## ordered MgSi0.5Ge0.5O3 [C2/m]
PBEsol results
electron band mass: 0.35 m₀

## Li3GaI4 [I4/mmm]
r2SCAN results
electron band mass: 0.25 m₀

## CuAg3Ge2S4Te2 [P1]
r2SCAN results
electron band mass: 0.10 m₀

## Ca2CdSe3 [Immm]
r²SCAN+D3(BJ)-ATM results
electron band mass: 0.31 m₀

## Sb4TeSe5 [Cm]
r²SCAN+rVV10 results
remark: doubtful: the gap is so narrow that the bands may be inverted
electron band mass: 0.42 m₀

## ordered Mg0.5Zn0.5PbBr4 [C2/m]
vdW-DF-cx+U results
electron band mass: 0.56 m₀

## BeAg2GeO4 [I-4]
r2SCAN results
electron band mass: 0.32 m₀

## ordered ScGe0.5Sn0.5O3 [R3]
r2SCAN results
electron band mass: 0.78 m₀

## Na2SiTeO6 [R3]
LDA results
electron band mass: 0.50 m₀

## CdZn2Te3 [C2221]
LDA results
electron band mass: 0.07 m₀

## Mg3Zn3S2Te3Se [Cm]
r2SCAN results
electron band mass: 0.20 m₀

## Ti2Sn3S7Se3 [P3m1]
SCAN+rVV10 results
electron band mass: 1.04 m₀

## NaLaTe2 [R-3m]
optB88-vdW results
electron band mass: 0.46 m₀

## BaSrMgB2S6 [Cm]
r2SCAN results
electron band mass: 0.79 m₀

## In2S2Se [Imm2]
r2SCAN results
electron band mass: 0.19 m₀

## Ge2As2O [Cmc21]
r2SCAN results
electron band mass: 0.34 m₀

## HfSiGe2O8 [C2/m]
r2SCAN results
electron band mass: 0.37 m₀

## NaAgCdGeSe4 [I-4]
PBEsol results
electron band mass: 0.11 m₀

## In3Ga2P2Sb3 [C2]
HISS results
electron band mass: 0.07 m₀

## Fr2Na3I5 [C2/m]
HISS results
electron band mass: 0.30 m₀

## ordered Mg0.8Hg0.2O [C2/m]
AM05 results
electron band mass: 0.29 m₀

## CsBeAs [P-6m2]
PBEsol results
electron band mass: 0.33 m₀

## Ba3In3Ge2SbO14 [P321]
r2SCAN results
electron band mass: 0.37 m₀

## ordered Cd0.8Zn0.2S0.6Se0.4 [R3m]
HSEsol results
electron band mass: 0.14 m₀

## KAgZnSeS [P-1]
optB88-vdW results
electron band mass: 0.28 m₀

## ordered Hg0.75Mg0.25S [P-43m]
MS1 results
electron band mass: 0.10 m₀

## HgMg3Te3Se [R3m]
LAK results
electron band mass: 0.17 m₀

## Pb3Zr2SnO9 [P3m1]
PBEsol results
electron band mass: 0.36 m₀

## Ca4PSbBr2 [P2/m]
r2SCAN results
remark: doubtful
electron band mass: 0.48 m₀

## Sn2PtS3Se3 [Cm]
r²SCAN+rVV10 results
electron band mass: 0.76 m₀

## MgZnGeO4 [Imma]
WC results
electron band mass: 0.26 m₀

## TiSnPtS6 [R3]
HSE06+D3(BJ) results
electron band mass: 1.10 m₀